Computed values

With DD-RSH-CAM, we obtain for Mn replacing Al (Mn$_{\mathrm{Al}}$) in rhombohedral AlLaO$_3$ [R$\bar{3}$c] (remark: this charge state isn't settled) a nearest-neighbor Mn-O distance (charge state -1) of 2.06 Å and a Mn dopant offset from the lattice site at q = -1 of 0.00 Å.